AM05 predicts that C substituting for P (site 3 of 3) in InAl4P3Sb2 [Cm] (1 in 9) (remark: doubtful: it includes the strain energy of another functional's geometry) has an energy of substitution of 2.17 eV. DFT-r2SCAN gives a sodium atom occupying a rubidium lattice site in RbKPtTe2 [Imm2] (1 out of 8) an energy of substitution of 0.52 eV.